First-principles data

At the r2SCAN meta-GGA level, Mn3Al3Si2Ge [Fmm2] shows a Debye temperature (elastic) of 719.1 K. At the r2SCAN+D3(BJ) level, a neutral Ga-on-In antisite (site 4 of 5) in In5GaTeSe5 [P3m1] (36-atom cell, from the pure elements) shows a defect formation energy of 0.1 eV. According to r2SCAN meta-GGA, Mo8P5 [Pm] has a density of states N(E) averaged over approximately EF ± 0.4 eV of 0.529 states/eV per atom. According to r2SCAN meta-GGA, a ZnInAsTe(11-20) slab [R3m] (10.7 Å film) has a surface formation energy of 0.5 J m⁻². At the HSE06 hybrid DFT level, a Mn atom occupying a vanadium lattice site in B2 VRu (25% Mn) (remark: doubtful: the cells may be in different spin or electronic states, so their differences needn't come from the stated change) shows a density of states N(E) averaged over approximately EF ± 0.4 eV of 0.468 states/eV per atom. According to r2SCAN+rVV10, a LaFeCN(100) slab [P4/nmm] (5.4 Å film) has a surface formation energy of 1.7 J m⁻². At the rVV10 level, Sn substituting for Ga (site 4 of 6) in Ga6Te3SeS2 [Cm] (1 in 18) (remark: doubtful) shows a ΔE_sub of 1.0 eV. According to r2SCAN meta-GGA, a Be atom occupying a Pt lattice site in fluorite-type PtSn2 (1 in 8) has a unit-cell edge length a of 6.472 Å, a ⟨dNN⟩ (dopant site, 8-fold coordination) of 2.762 Å and a change in cell volume per atom of -0.395 %. According to HSE06 hybrid DFT, YCoAl2 [Cmcm] has a computed VBM–CBM gap of 0.0 eV. At the r2SCAN+D3(BJ) level, a K2CN2(100) slab [C2/m] (5.4 Å film) shows a surface formation energy of 0.4 J m⁻². According to HSE06 hybrid DFT, a (100)-oriented film of YMnPdSi2 (about 8 Å thick) (remark: doubtful) has a work function Φ of 4.3 eV. At the r2SCAN meta-GGA level, an Y atom occupying a Ti lattice site in cubic SrTiO3 [Pm-3m] (1 in 8) shows a unit-cell edge length a of 3.967 Å, a ⟨dNN⟩ (dopant site, 6-fold coordination) of 2.125 Å and a change in cell volume per atom of 4.659 %. At the r2SCAN meta-GGA level, a Si atom occupying an Al lattice site in kappa-Co3AlC [Pm-3m] (25% Si) shows a density of states N(E) averaged over approximately EF ± 0.4 eV of 0.669 states/eV per atom. According to r2SCAN meta-GGA, a N atom occupying an O lattice site (next to 6 Ba) in Ba3NiO5 [I4/mcm] (1 in 20) has a unit-cell edge length a of 7.293 Å, a unit-cell parameter c of 11.58 Å, a ⟨dNN⟩ (dopant site, 6-fold coordination) of 2.859 Å and a change in cell volume per atom of 0.568 %. At the HSE06 hybrid DFT level, a neutral Li interstitial defect in SnSi5 [Cmc21] (36-atom cell, Sn-rich) (remark: doubtful: it includes the strain energy of another functional's geometry) shows a defect formation energy of 0.1 eV. According to r2SCAN meta-GGA, a neutral Mg vacancy in Mg2Pd5Au5 [C2/m] (36-atom cell) has a mean outward NN displacement Δr around the defect of -0.024 Å and a maximum host-atom displacement of 0.074 Å.